Computed values

We ran r2SCAN on neutral manganese on the hafnium site in HfNbMn2 (No. 225) (supercell size: 32 atoms) (remark: doubtful) and found that its net spin moment of the cell is 12.88 μB. When an yttrium dopant on an indium site (site 1 of 2) in InSb-IV (No. 63) (substituted fraction x = 1/12) is calculated with r2SCAN (remark: doubtful: it includes the strain energy of another functional's geometry), the substitution energy is -2.0 eV. When the (100) surface of CsAgBiCl6 (C2) (3.6 Å film) is calculated with r2SCAN+rVV10 (remark: doubtful: the average over energy may be far from the value at the Fermi level itself, and can even change the other way), the density of states within about 0.2 eV of the Fermi level is 0.626 states/eV per atom. When Fr4ClBr3 (Pm-3m) is calculated with PBEsol, the calculated widest gap near the Fermi level is 3.850 eV and the calculated gap between filled and empty levels is 3.850 eV. When a neutral Mo interstitial in K2MoO2S2 (C2/c) (28-atom cell, from the pure elements) is calculated with AM05 (remark: doubtful: it includes the strain energy of another functional's geometry), the formation energy is 3.7 eV. When FeAs4 (No. 12) is calculated with PBEsol, the volume is 18 Å³/atom. We ran HSE06 on a selenium dopant on a tungsten site in triclinic CuWO4 (substituted fraction x = 1/4) (remark: not the ground state) and found that its substitution energy is 7.4 eV. We ran PBEsol on RhPt4 (No. 166) (remark: without LO-TO splitting) and found that its highest zone-center phonon is 221 cm-1. We ran HSE12s+SOC on the (100) K5AuCl4 surface (No. 12) (12.9 Å thin film) and found that its calculated band gap is 2.8 eV. We ran TASK on a lutetium dopant on a hafnium site (8-fold site) in Hf5Si3 (No. 193) (substituted fraction x = 1/20) and found that its density of states within about 0.4 eV of the Fermi level is 0.412 states/eV per atom. We ran PBEsol on a hafnium dopant on a titanium site in TiRhCu2 (No. 139) (substituted fraction x = 1/9) and found that its density of states within about 0.4 eV of the Fermi level is 0.400 states/eV per atom. When a chlorine dopant on a selenium site (site 4 of 6) in a sheet of PdZrWSe6 (substituted fraction x = 1/18) is calculated with HSE06 (remark: doubtful), the work function is 5.6 eV. We ran HSE06 on the (100) ordered Ga0.5Al0.5As0.5Sb0.5 surface (No. 25) (10.5 Å thin film) and found that its ionization potential is 5.1 eV. We ran r2SCAN+SOC on Au8Al3 (No. 167) and found that its density of states within about 0.4 eV of the Fermi level is 0.193 states/eV per atom. We ran PBEsol on HfAl2Ga (No. 22) and found that its density of states within about 0.4 eV of the Fermi level is 0.330 states/eV per atom. We ran PBEsol on the (11-20) RuCo3 surface (No. 187) (6.4 Å thin film) and found that its mean distance to the nearest neighbour is 2.386 Å, its distance between the film's outermost nuclei is 5.099 Å and its shortest distance between two atoms is 2.335 Å.